Rh8In (space group I4/mmm) / r²SCAN / formation energy from the elements: -0.05 eV atom⁻¹
TlAgNpCl6 (thallium silver neptunium chloride) (space group #163) / r²SCAN+U / Tl-site V_zz: -3.65 ×10²¹ V/m² / EFG asymmetry parameter η at the Tl site: 0.00 / Ag-site V_zz: 0.84 ×10²¹ V/m² / EFG asymmetry parameter η at the Ag site: 0.00 / Cl-site V_zz: -5.30 ×10²¹ V/m² / EFG asymmetry parameter η at the Cl site: 0.59
Ca2Sn2As3 (calcium tin arsenide) (space group #12) / r²SCAN+rVV10 / total DOS at the Fermi energy calculated with SOC: 0.20 per eV per atom
Bi2O5B (space group #36) / HSE06 / computed electronic band gap: 0.00 eV